Simulation summary

With RPBE//rev-vdW-DF2, we obtain for Mo(111) with adsorbed MoI3 (remark: the same calculation in rev-vdW-DF2 missed its lab check) a chemisorption or physisorption energy (negative if bound) of -6.45 eV and an energy of formation from Mo(s), HI(g) and H2(g) of -6.10 eV. With r2SCAN+rVV10, we obtain for TaCl5 precursor or reactant on a dried a-SiO2 film surface with strained, exposed Si and 1.4 free OH/nm² (molecular adsorption, coverage 0.69 nm⁻²) (remark: this method missed its lab check; one small patch, and a learned potential made the glass; the surface is metastable, as it has a lower form; at best metastable, as a reacted form is lower in r2SCAN+rVV10; a bond of the surface opens) an E_slab+ads − E_slab − E_ads,free of -1.31 eV. With RPBE-D3//r2SCAN+rVV10, we obtain for ZnMe2 adsorbed on hydroxylated β-Ga2O3(010), with 5.8 terminal OH and 5.8 bridging OH per nm² (molecular adsorption, coverage 0.73 nm⁻²) (remark: not checked against measurements; at best metastable, as a reacted form is lower in r2SCAN+rVV10) an E_slab+ads − E_slab − E_ads,free of -0.62 eV. Calculations on Ir(111) with adsorbed AlCl with RPBE//rev-vdW-DF2 (remark: the same calculation in rev-vdW-DF2 missed its lab check) yield a chemisorption or physisorption energy (negative if bound) of -3.11 eV and an energy of formation from Al(s), HCl(g) and H2(g) of -2.77 eV. With rev-vdW-DF2//r2SCAN+rVV10, we obtain for SiI4 adsorbate on a hydroxylated monoclinic HfO2(-111) surface with terminal and bridging OH coverages of 2.3 and 2.3 per nm², respectively (molecular adsorption, coverage 0.76 nm⁻²) (remark: not checked against measurements; partly dissociated, with a bond stretched by over 18%; at best metastable, as a reacted form is lower in r2SCAN+rVV10) an E_slab+ads − E_slab − E_ads,free of -1.03 eV. Calculations on benzaldehyde adsorbed on bare Cu2O(111) (molecular adsorption, coverage 0.81 nm⁻²) with ωB97M-V//r2SCAN+rVV10 yield an E_slab+ads − E_slab − E_ads,free of -1.32 eV. With RPA@PBEsol//r2SCAN+rVV10, we obtain for SiCl4 on the fluorinated (111) surface of bixbyite Y2O3 carrying 3.1 bridging F atoms per nm² (molecular adsorption, coverage 0.52 nm⁻²) (remark: not checked against measurements; at best metastable, as a reacted form is lower in r2SCAN+rVV10) an E_slab+ads − E_slab − E_ads,free of -1.41 eV. With rev-vdW-DF2//r2SCAN+rVV10, we obtain for hydroxylated α-Al2O3(0001) (15.3 bridging OH per nm²) with adsorbed CN (molecular adsorption, coverage 0.73 nm⁻²) (remark: not checked against measurements) an E_slab+ads − E_slab − E_ads,free of -1.18 eV. Calculations on GaMe3 adsorbed on TiN(111), with a full layer of O in the places of the next N, and H on one O in three (coverage 1.08 per nm², intact) with rev-vdW-DF2 (remark: not checked against measurements; an idealized termination) yield an E_slab+ads − E_slab − E_ads,free of -0.95 eV. With vdW-DF2, we obtain for atomic Cl adsorbed on bare NiAl(110) (coverage 1.08 per nm²) (remark: the same calculation in r2SCAN+rVV10 missed its lab check) an E_slab+ads − E_slab − E_ads,free of -3.01 eV and an adsorption energy relative to ½ Cl2 of -1.87 eV. Calculations on SiH3F on the Si-terminated C49-TiSi2(021) surface (a < c < b) with r2SCAN+rVV10//rev-vdW-DF2 (remark: the same calculation in rev-vdW-DF2 missed its lab check) yield a chemisorption or physisorption energy (negative if bound) of -0.38 eV and an E_f [HF(g)/SiH4(g)/H2(g) reference] of -1.54 eV. With HSE06-D3//r2SCAN+rVV10, we obtain for trifluoroacetylacetone (enol) adsorbed on bare Si(100), with buckled dimers (p(2×2)) (molecular adsorption, coverage 0.85 nm⁻²) (remark: the same calculation in r2SCAN+rVV10 missed its lab check) an E_slab+ads − E_slab − E_ads,free of -2.96 eV. Calculations on atomic O adsorbed on bare hexagonal La2O3(0001) (coverage 0.83 per nm²) with rev-vdW-DF2//r2SCAN+rVV10 (remark: not checked against measurements) yield an E_slab+ads − E_slab − E_ads,free of -3.12 eV and an adsorption energy relative to ½ O2 of -0.04 eV. Calculations on AlCl3 on mono-H-terminated Ge(100)-(2×1), both dimer atoms carrying one H each (molecular adsorption, coverage 0.78 nm⁻²) with RPA@PBEsol//r2SCAN+rVV10 (remark: not checked against measurements; counts from the monomer, though the vapour can be largely dimers) yield an E_slab+ads − E_slab − E_ads,free of -0.75 eV. With r2SCAN+rVV10, we obtain for TiCl4 adsorbed on bare ZrN(100) (coverage 0.73 per nm², intact) (remark: this method missed its lab check) an E_slab+ads − E_slab − E_ads,free of -5.93 eV. Calculations on atomic N adsorbed on bare bixbyite In2O3(111) (adsorbate surface density 0.56 × 10¹⁸ m⁻²) with rev-vdW-DF2//r2SCAN+rVV10 (remark: not checked against measurements; the gap nearly closes, so it's sensitive to the cell and method; a bond of the surface opens) yield an E_slab+ads − E_slab − E_ads,free of -2.58 eV and an adsorption energy relative to ½ N2 of 2.58 eV.